Calculated properties

[GFN1-xTB (tight binding)] Ga5AlP6 (P3m1), +1% uniaxial strain along [1-100]: energy relative to the unstrained cell = 0.710 meV/atom, uniaxial stress, positive in tension = 1.022 GPa
[GFN1-xTB (tight binding)] Co1 Ni1 Si4 (R-3m, no. 166), -0.5% uniaxial strain parallel to [1-100]: energy relative to the unstrained cell = 0.103 meV/atom, uniaxial stress, positive in tension = -0.495 GPa